Computed values

## Cd2Hg4ZnTe7 [Cm, no. 8], Te-site Bi (site 4 of 7), substituted fraction x = 1/21
PET-MAD-S 1.6 (machine-learned potential) results
substitution energy E_sub: 1.8 eV

## Ti4Pd [I4/mmm, no. 139], Ti-site W (next to 1 Pd and 13 Ti), substituted fraction x = 1/20
mBEEF results
remark: doubtful: it includes the strain energy of another functional's geometry
substitution energy E_sub: -0.3 eV